With transition-state theory on rev-vdW-DF2//r²SCAN+rVV10, we obtain for the reaction Si-H* + TaCl5 → Si-Cl* + TaHCl4 (ligand's swap with surface hydrogen) on H-terminated Si(100)-(2×1) with one H per dimer atom (1.18 nm² cell) (remark: not checked against measurements) a log10 of the rate of crossing the barrier in s⁻¹ (from the gas at 1 Torr, per free site, 100 °C) of -3.1, a log10 of the rate of crossing the barrier in s⁻¹ (from the gas at 1 Torr, per free site, 200 °C) of -2.4, a log10 of the rate of crossing the barrier in s⁻¹ (from the gas at 1 Torr, per free site, 300 °C) of -1.9, a log10 of the rate of crossing the barrier in s⁻¹ (from the gas at 1 Torr, per free site, 400 °C) of -1.6, a log10 of the rate constant of crossing the barrier in s⁻¹ (from the adsorbed state, 100 °C) of -0.6 and a log10 of the rate constant of crossing the barrier in s⁻¹ (from the adsorbed state, 200 °C) of 2.1.

Calculations on the Fᵢ-S_C associate in 4H-SiC (4H polytype, charge 0, spin 1/2, on the hexagonal site of C, about Cs symmetry) with DD-PBE0 on HSE06 geometries (remark: probably depends on the cell's size; a mean over unlike nuclei or directions) yield a net spin on all the C atoms of 0.26 electrons, a net spin on all the F atoms of 0.00 electrons, a net spin on all the S atoms of 0.02 electrons and a net spin on all the Si atoms of 0.71 electrons.

Calculations on the aqueous-phase ligand substitution [Au(C₂H₅NO₂)(OH)(H₂O)₂]²⁺ + C₂H₄NO₂⁻ → [Au(C₂H₄NO₂)₂]⁺ + 3 H₂O (ligand, in any protonation state: glycinate) with r²SCAN-D4/SMD//B3LYP-D4 with no outer waters (remark: the same calculation in ωB97M-V/SMD missed its lab check; the method's mean absolute error on like measurements is 10.1 log units) yield a log10 of the binding constant at 25 °C of 37.1.

With HSE06 on r²SCAN geometries, we obtain for an O atom (bonded to 2 In and 2 Zn; 2.61 Å from the defect) at interstitial H (charge -1; as H on metal; nearest metals Zn at 2.0 Å, In at 2.0 Å, Zn at 2.0 Å, Zn at 2.3 Å and Zn at 3.1 Å) in amorphous In-Zn oxide (In:Zn = 2:1) (remark: such values missed their lab check; a learned potential made the glass; it may ionize in a larger cell; usually not the lowest form at this charge) a quadrupole coupling C_Q of ¹⁷O of 2.62 MHz.

With HSE06 on r²SCAN geometries, we obtain for an O atom (bonded to 2 In and 2 Ga; to 1 In and 2 Ga without the defect; 2.42 Å from the defect) at interstitial H (charge -1; as H on metal; nearest metals Ga at 1.9 Å, Ga at 2.0 Å, In at 2.0 Å, Zn at 2.6 Å and In at 3.3 Å) in amorphous indium gallium zinc oxide with an atomic ratio of In:Ga:Zn = 2:3:1 (remark: such values missed their lab check; a learned potential made the glass; usually not the lowest form at this charge) a quadrupole coupling C_Q of ¹⁷O of 4.46 MHz.

With LAK with a full core hole on r²SCAN geometries, we obtain for an O atom (neighbours Ga at 1.82 Å (which has 4 O), Ga at 2.01 Å (5 O), In at 2.16 Å (6 O), In at 2.20 Å (7 O)) in a-InGaO (In:Ga = 1:1) (defect-free, quenched sample 8, 1 eV broadening, energy scale calibrated to ZnO's measured peak) (remark: not checked against measurements; a learned potential made the glass) a peak cross-section of the O K-edge absorption (1st of 2 peaks) of 1.43 Mb and a peak cross-section of the O K-edge absorption (2nd of 2 peaks) of 0.73 Mb.

With B3LYP-D4/C-PCM, we obtain for Si-Si bond cleavage in SiH₂(NH₂)-SiH₃ by HF in aqueous solution (Si-rich SiN_x cluster model) (3 further explicit waters, etchant at 1 mol/L, associative path) (remark: this method missed its lab check; probably overstates the barrier, as another protonated group would leave first) a Gibbs energy rise at 25 °C (between the two points that set ωB97M-V's barrier) of 103.4 kJ/mol.

With DFT-HSE06, we obtain for a Si atom (bonded to 1 O at 1.64 Å, 1 Si at 2.33 Å and 1 Ge at 2.38 Å; 0.0 Å from the defect's centre; 0.4 Å into the Si0.5Ge0.5 from the Si0.5Ge0.5/SiO2 interface at the channel's lower face) at a Si dangling bond (backed by one Ge, one O and one Si) (charge 0; spin moment 1 μB; 0.4 Å into the Si0.5Ge0.5 from the Si0.5Ge0.5/SiO2 interface at the channel's lower face) in a stack of HfO₂/SiO₂ on s-Si₀.₅Ge₀.₅(001) (pseudomorphic to Si) (remark: one small model of the interface; the alloy is an ordered stand-in) an intrinsic-atomic-orbital (IAO) charge of Si (ground state) of 0.55 e.

With r²SCAN+rVV10, we obtain for the band of the O-H stretch of weakly hydrogen-bonded OH bonded to Si (the 3rd highest in wavenumber of 3 such; one mode per cell) at the reacting site after the step O-H* + HfI4 → O-HfI3* + HI on α-cristobalite SiO₂(101) with a single-silanol density of 4.9 nm⁻² (1.6 nm² cell) (remark: such values missed their lab check in r2SCAN+rVV10; the product may have lower forms; rough for a hydrogen-bonded group) an anharmonic wavenumber (Morse estimate) of 3392 cm-1.

With DFT-r2SCAN, we obtain for an extra Br atom in amorphous Ru50Ta50 (in one cell, at the most stable site, with nearby atoms Ru 2.43, Ru 2.49, Ta 2.50, Ru 2.63, Ta 2.65, Ta 2.72, Ta 3.20 Å away) (remark: a most stable site has a host atom moved to another place, and a lower one may have been missed; a learned potential made the glass) a vibrational frequency of Br in the fixed host (lowest of three modes) of 129 cm⁻¹, a vibrational frequency of Br in the fixed host (middle of three modes) of 185 cm⁻¹ and a vibrational frequency of Br in the fixed host (highest of three modes) of 252 cm⁻¹.

Calculations on a polar Pca2_1 Hf₀.₅Zr₀.₅O₂(001) slab between the O faces of two RuO₂(100) electrodes shorted together (8 cation planes thick, ordered alloy, rutile RuO2 strained to fit the film, abrupt single-domain model, polarization counted from cubic fluorite, with 1 O added for each outermost cation at its top interface, polarized away from the top interface) with LDA on r²SCAN+rVV10 geometries (remark: the same calculation in HSE06 missed its lab check; sensitive to spin) yield an electron barrier (interface that the polarization points away from) of 3.37 eV, an electron barrier (interface that the polarization points toward) of 1.68 eV, a hole barrier (interface that the polarization points away from) of 0.62 eV and a hole barrier (interface that the polarization points toward) of 2.31 eV.

With DFT-r2SCAN, we obtain for an O atom (bonded to 3 Ga at 1.85 to 2.04 Å) in amorphous In-Ga oxide (In:Ga = 1:5) (defect-free, quenched sample 5) (remark: such values missed their lab check; a learned potential made the glass) a quadrupole coupling C_Q of ¹⁷O of 5.66 MHz and a field-gradient asymmetry η of 0.57.

Calculations on an O atom (bonded to 2 Ga and 1 Zn; 3.52 Å from the defect) at an O vacancy with one H 4.8 Å away (charge -1; as H on metal; the missing O was bonded to 1 In and 2 Zn; the metals nearest to the vacant site are In at 1.4 Å, Zn at 2.0 Å, Zn at 2.5 Å, Zn at 3.1 Å and Zn at 3.3 Å) in amorphous indium gallium zinc oxide with an atomic ratio of In:Ga:Zn = 1:1:2 with DFT-r2SCAN (remark: such values missed their lab check; a learned potential made the glass; metals trap two of the electrons, and in HSE06 such forms are almost never as stable as charge +1) yield a quadrupole coupling C_Q of ¹⁷O of 5.49 MHz and a field-gradient asymmetry η of 0.86.

Calculations on the elementary step *SiH₂I₂ → *SiH₂I + *I on Si-terminated C54-TiSi₂(111) in the presence of 4.4 preadsorbed CH₃CH(CH₃)O per nm² (1.36 nm² cell) with harmonic transition-state theory on optB88-vdW//rev-vdW-DF2 (remark: the same calculation in rev-vdW-DF2 missed its lab check on clean surfaces' barriers; the surface itself rearranges; the layer rearranges into a lower form than its reference; an adsorbed state may be short-lived; the layer has a lower arrangement that the search missed; counts from the reactant's rearranged layer; the top may be too high, as its layer is in a higher form than the reactant's; the search may have missed a lower arrangement of the layer; getting through the layer probably has a higher barrier; no saddle, and the path may rise further) yield a log10 of the forward rate constant in s⁻¹ (200 °C) of -1.0, a log10 of the forward rate constant in s⁻¹ (300 °C) of 1.2 and a log10 of the forward rate constant in s⁻¹ (400 °C) of 2.7.

With harmonic transition-state theory on optB88-vdW//rev-vdW-DF2, we obtain for the reaction SiH3N(CH3)2* → SiH2N(CH3)2* + H* on Si-terminated NbSi2(10-12) precovered with 16.3 F per nm² (1.53 nm² cell) (remark: the same calculation in rev-vdW-DF2 missed its lab check on clean surfaces' barriers; the surface itself rearranges; it may split as it lands; the layer has a lower arrangement that the search missed; the layer rearranges into a higher form than its reference, and a lower one may exist; may include a further rebuilding of the surface; may be too fast, as any rise to the separated fragments isn't counted) a log10 of the forward rate constant in s⁻¹ (200 °C) of 0.8, a log10 of the forward rate constant in s⁻¹ (300 °C) of 2.7 and a log10 of the forward rate constant in s⁻¹ (400 °C) of 4.1.

Calculations on Co(CH₂CHCH₂)(CO)₃* → Co(CH₂CHCH₂)(CO)₂* + CO* on Cl-precovered, Si-terminated CoSi₂(111) (8.1 Cl/nm²) (1.49 nm² cell) with harmonic transition-state theory on RPBE//rev-vdW-DF2 (remark: the layer rearranges into a higher form than its reference, and a lower one may exist; the barrier may be far too high, as the top wasn't joined to the reactant; any barrier to entering the layer is left out; no saddle, as the path falls straight to the products; may be too fast, as any rise to the separated fragments isn't counted) yield a log10 of the reaction probability per collision from the gas (300 °C, if the layer doesn't block it) of -17.0.